transition-state theory on r²SCAN+rVV10 gives the reaction [C5H6O2]H* + Hf(OtBu)4 → [C5H6O2]Hf(OtBu)3* + tBuOH (Hf(OtBu)4 = tetrakis(tert-butoxo)hafnium) at a full inhibitor layer of acetylacetone (enol) (bound by Hacac → C5H7O2* + ½ H2; 2.5 per nm²) on bare ruthenium(0001) (1.57 nm² cell, gas at 10 Pa) (remark: not checked against measurements; with estimated vibrations) a log10 of the prefactor of desorption of the gaseous product in s⁻¹ at 250 °C of 18.1.

transition-state theory on r²SCAN+rVV10 predicts that the reaction [C4H9O3P]H* + Hf(MeCp)2Me(OMe) → [C4H9O3P]Hf(MeCp)2(OMe)* + CH4 (Hf(MeCp)2Me(OMe) = methoxo(methyl)bis(methylcyclopentadienyl)hafnium) at a full inhibitor layer of butylphosphonic acid (bound by BuPO3H2 + OH* → PC4H10O3* + H2O; 3.4 per nm²) on amorphous SiO2 with 4.1 OH per nm² (1.45 nm² cell, gas at 10 Pa) (remark: not checked against measurements; a spectator ligand has slipped on or left its metal; one patch of a glass that a learned potential made; the separated products may be too high; the slab has a lower form; with estimated vibrations) has a log10 of the prefactor of desorption of the gaseous product in s⁻¹ at 250 °C of 13.8 and a base-10 logarithm of the product desorption rate constant in s⁻¹ at 250 °C of 6.2.